Calculations on the (101) surface of BaBe2N2 (I4/mcm) (9.3 Å film) with HSE06 yield an ionization potential of 3.74 eV.
With PBEsol, we obtain for a (001)-oriented surface of Ti5Se4 (I4/m) (3.4 Å thin film) an ionization potential of 3.90 eV.
Calculations on a (010)-oriented surface of SrS3 (Aea2) (4.0 Å thin film) with HSE06 yield an ionization potential of 5.24 eV.
With HLE17, we obtain for a film with its surfaces parallel to the (001) planes of ordered Sc0.5Al0.5N (~8 Å thick ({100} of the parent cubic lattice), outermost Sc replaced by In) an ionization potential of 4.19 eV.
With r²SCAN, we obtain for the (100) surface of RbAg2Cl3 (Immm) (8.5 Å film) an ionization potential of 5.41 eV.
Calculations on a (100)-oriented surface of ScZrTaO6 (P42nm) (9.6 Å thin film) with TM yield an ionization potential of 7.64 eV.
With MS0, we obtain for the (100) surface of In3GaAl2N6 (C2) (9.9 Å film) an ionization potential of 5.26 eV.
Calculations on a (100)-oriented surface of AgNi2GaF8 (Cmmm) (10.0 Å thin film) with WC yield an ionization potential of 6.15 eV.
With r²SCAN, we obtain for a film with its surfaces parallel to the (001) planes of RbTiSe2 (around 8 Å in thickness, indices relative to the ordered structure's axes, outermost Se exchanged for S) an ionization potential of 4.08 eV.
Calculations on a film with its surfaces parallel to the (100) planes of Rb3NiO2 (~9 Å thick) with MS-B86bl yield an ionization potential of 1.29 eV.
With r²SCAN, we obtain for the (100) surface of Mg2AgAlSe4 (I-42m) (8.9 Å film) an ionization potential of 6.12 eV.
With r²SCAN, we obtain for a (10-10)-oriented surface of Pb5SnS4Se2 (P-3m1) (10.9 Å thin film) an ionization potential of 4.84 eV.